We ran DFT (PBEsol) on Co$_4$Ni$_3$(100) surface (space group Immm) (thickness t = 6.1 Å) and found that its density of states within about 0.2 eV of the Fermi level is 1.142 states/eV per atom, its spin polarisation near the Fermi level is -66.34 % and its largest spin moment on one atom is 1.908 μB.

When SrPd$_2$Ga(10$\bar{1}$0) surface (space group P6$_3$/mmc) (thickness t = 7.5 Å) is calculated with HSEsol (remark: doubtful), the density of states within about 0.2 eV of the Fermi level is 0.226 states/eV per atom.

We ran WC on CoPt$_2$Cu$_4$ (space group Immm) and found that its density of states within about 0.2 eV of the Fermi level is 0.882 states/eV per atom, its spin polarisation near the Fermi level is -62.03 % and its largest spin moment on one atom is 1.767 μB.

We ran DFT (PBEsol) on AuAl(0001) surface (space group P6$_3$/mcm) (thickness t = 7.1 Å) (remark: doubtful) and found that its density of states within about 0.2 eV of the Fermi level is 0.384 states/eV per atom.

We ran HISS on the (10-11) surface of Ir2Cu3 (space group R-3m) (6.9 Å film) and found that its density of states within about 0.2 eV of the Fermi level is 0.379 states/eV per atom.

When CuIn(100) surface (space group I4/m) (thickness t = 4.7 Å) is calculated with DFT (PBEsol), the density of states within about 0.2 eV of the Fermi level is 0.533 states/eV per atom.

We ran r²SCAN+SOC on Fr$_2$BiF$_6$ (space group P$\bar{3}$m1) (remark: doubtful: the average over energy may be far from the value at the Fermi level itself, and can even change the other way) and found that its density of states within about 0.2 eV of the Fermi level is 0.586 states/eV per atom.

When a (001)-oriented film of Au$_2$Cu (approx. thickness 11 Å, Zn instead of the outermost Au) is calculated with OFR2, the density of states within about 0.2 eV of the Fermi level is 0.306 states/eV per atom.

We ran AM05 on Rh$_2$Pt$_3$(001) surface (space group I4/mmm) (thickness t = 9.7 Å) and found that its density of states within about 0.2 eV of the Fermi level is 1.902 states/eV per atom.

When WSi$_2$C$_3$(010) surface (space group Imm2) (thickness t = 9.6 Å) is calculated with DFT (PBEsol), the density of states within about 0.2 eV of the Fermi level is 0.277 states/eV per atom.

When Ni$_5$SiSe$_2$ (space group I4/mmm) is calculated with HSE06+D3(BJ), the density of states within about 0.2 eV of the Fermi level is 0.384 states/eV per atom.

When a (110)-oriented film of ScPt$_2$In (~9 Å thick) is calculated with MS0, the density of states within about 0.2 eV of the Fermi level is 0.369 states/eV per atom.